Calculated properties

optB86b-vdW predicts that Rb<sub>4</sub>In<sub>2</sub>O<sub>3</sub> in C2/m, monoclinic has a mean atomic volume of 26.6 Å^3/atom.